* hydroxylated α-Al$_2$O$_3$(0001) (15.3 bridging OH/nm²), surface Al atom (bonded to 5 O; 1.4 Å below the adsorbate-free surface's top heavy atom) beside the adsorbed product of the step O-H* + WF6 → O-WF5* + HF, adsorbed at an areal density of 0.73/nm²: PBEsol ΔSCF on r²SCAN+rVV10 geometries (remark: its lab check passed, but had no case like this; its calibration, in a metal, may not carry over; the product may have lower forms) Al 2p3/2 XPS binding energy referred to the vacuum level of the surface before adsorption and calibrated to a single measured peak 77.67 eV